Calculated properties

compound  system  theory  vacuum-aligned highest occupied eigenvalue of the slab in the final state without any gas-phase product [eV]  E_LUMO − E_vac of the slab after reaction, with any gaseous byproduct removed [eV]  reaction-induced change in the cell's outward surface dipole, with any gaseous byproduct removed, relative to the surface before the step [e Å]
α-cristobalite SiO2(101) with a single-silanol density of 4.9 nm⁻²  reaction O-H* + SiHMe3 → O-SiMe3* + H2 (first ligand exchange), 1.63 nm² surface cell  r²SCAN+rVV10  -7.39  -1.36  0.20